Simulation summary

With r²SCAN+rVV10, we obtain for YbKSe₂ (R3̄m) an unscreened Drude ħω_p of 1.33 eV, a lowest plasmon energy of 12.89 eV, a solar absorptance of an opaque sample of 83 %, a daylight transmittance of a 10 nm film of 94 % and a mean imaginary part of the interband dielectric function from 800 to 2500 nm of 3.1.